Within rev-vdW-DF2, Hf(cyclo[C(CH2)CHCHCHCH])(CH3O)(MeCp)(CH3) adsorbed on Hf/N-terminated HfN(100) (remark: an adsorbate's ring lies on the surface, and has nearly left its metal) is found to have a Hf-H bond length within the adsorbate of 2.22 Å, a longest C-C bond length within the adsorbate of 1.49 Å, a Hf-O bond length within the adsorbate of 2.16 Å and a C-O bond length within the adsorbate of 1.41 Å.